Computed values

[r²SCAN] Zn5TeSe4 (space group I-4m2), at 600 K: force from third-order IFCs as % of that from second-order IFCs at classical thermal displacements = 30, four-phonon share of heat-carrying phonon scattering in per cent = 27, wave-like tunneling share of κL in percent = 5
[r²SCAN] rhombohedral barium titanium oxide (space group R3m), at 300 K: force from third-order IFCs as % of that from second-order IFCs at classical thermal displacements = 14, four-phonon share of heat-carrying phonon scattering in per cent = 6, wave-like tunneling share of κL in percent = 5
[r2SCAN+U] ZrTaVO6 (space group P42nm), at 300 K: force from third-order IFCs as % of that from second-order IFCs at classical thermal displacements = 15, four-phonon share of heat-carrying phonon scattering in per cent = 6, wave-like tunneling share of κL in percent = 8
[r2SCAN+U] trigonal Mg2Mn2O9Ta2 (space group P-3c1), at 600 K: force from third-order IFCs as % of that from second-order IFCs at classical thermal displacements = 23, four-phonon share of heat-carrying phonon scattering in per cent = 10, wave-like tunneling share of κL in percent = 23
[r²SCAN] orthorhombic Ga2S2Se (space group Imm2), at 600 K: force from third-order IFCs as % of that from second-order IFCs at classical thermal displacements = 25, four-phonon share of heat-carrying phonon scattering in per cent = 24, wave-like tunneling share of κL in percent = 2
[r2SCAN+rVV10] monoclinic Cs2O2Se2U (space group C2/m), at 300 K: force from third-order IFCs as % of that from second-order IFCs at classical thermal displacements = 18, four-phonon share of heat-carrying phonon scattering in per cent = 14, wave-like tunneling share of κL in percent = 4
[r²SCAN] Y3O3Se (space group R-3), at 300 K: force from third-order IFCs as % of that from second-order IFCs at classical thermal displacements = 15, four-phonon share of heat-carrying phonon scattering in per cent = 3, wave-like tunneling share of κL in percent = 3
[r²SCAN] delafossite copper(I) aluminate (space group R-3m), at 300 K: force from third-order IFCs as % of that from second-order IFCs at classical thermal displacements = 14, four-phonon share of heat-carrying phonon scattering in per cent = 9, wave-like tunneling share of κL in percent = 0.00
[r²SCAN] monoclinic LaPO4 (lanthanum orthophosphate) (space group P2_1/c), at 300 K: force from third-order IFCs as % of that from second-order IFCs at classical thermal displacements = 13, four-phonon share of heat-carrying phonon scattering in per cent = 8, wave-like tunneling share of κL in percent = 9
[r2SCAN+rVV10] rhombohedral CdInSSb (space group R3m), at 600 K: force from third-order IFCs as % of that from second-order IFCs at classical thermal displacements = 29, four-phonon share of heat-carrying phonon scattering in per cent = 40, wave-like tunneling share of κL in percent = 3
[r2SCAN+rVV10] monoclinic Sn2S3 (tin sesquisulfide) (space group P2_1/m), at 600 K: force from third-order IFCs as % of that from second-order IFCs at classical thermal displacements = 26, four-phonon share of heat-carrying phonon scattering in per cent = 17, wave-like tunneling share of κL in percent = 19
[r²SCAN] tetragonal Al2GeS (space group I-42d), at 300 K: force from third-order IFCs as % of that from second-order IFCs at classical thermal displacements = 18, four-phonon share of heat-carrying phonon scattering in per cent = 7, wave-like tunneling share of κL in percent = 1